Calculated properties

Compound	Case	Method	Remark	Initial-state Ga 1s core-level binding energy shift relative to the Ga average in the defect-free film [eV]	ΔE<sub>B</sub>(Ga 1s, initial state) with respect to the same site in the defect-free cell [eV]
amorphous oxide of Ga and Zn in the atomic ratio 1:2	Ga atom (bonded to 4 O; 2.40 Å from the defect) at interstitial H (charge +1; as a hydroxyl; nearest metals Zn at 2.4 Å, Ga at 2.4 Å, Zn at 2.5 Å, Zn at 2.7 Å and Ga at 2.9 Å)	r2SCAN	not checked against measurements; a learned potential made the glass; without the cell's charged background, about 0.2 eV higher per unit of positive charge; with the core hole its sign may differ	-0.04	0.26
amorphous oxide of In and Ga in the atomic ratio 1:5	Ga atom (bonded to 4 O; 3.55 Å from the defect) at an O vacancy (charge +2; the missing O was bonded to 3 Ga; nearest metals Ga at 2.1 Å, Ga at 2.4 Å, Ga at 3.0 Å, Ga at 3.1 Å and Ga at 3.6 Å)	r2SCAN	not checked against measurements; a learned potential made the glass; includes a lasting rearrangement of the glass; without the cell's charged background, about 0.2 eV higher per unit of positive charge; with the core hole its sign may differ	-0.07	-0.04
amorphous In-Ga-Zn oxide (In:Ga:Zn = 1:4:1)	Ga atom (bonded to 4 O; 2.39 Å from the defect) at interstitial H (charge +1; as a hydroxyl; nearest metals Ga at 2.3 Å, Ga at 2.4 Å, Zn at 2.5 Å, Zn at 2.6 Å and Ga at 3.1 Å)	r2SCAN	not checked against measurements; a learned potential made the glass; without the cell's charged background, about 0.2 eV higher per unit of positive charge; with the core hole its sign may differ	0.29	0.28
a-In–Ga–Zn–O with cation ratio In:Ga:Zn = 1:3:2	Ga atom (bonded to 5 O; 3.81 Å from the defect) at interstitial H (charge -1; as a hydroxyl; nearest metals Zn at 2.4 Å, Ga at 2.4 Å, In at 2.7 Å, Zn at 2.8 Å and Zn at 2.8 Å)	r2SCAN	not checked against measurements; a learned potential made the glass; metals trap two of the electrons, and in HSE06 such forms are almost never as stable as charge +1; without the cell's charged background, about 0.2 eV higher per unit of positive charge; with the core hole its sign may differ	0.09	0.08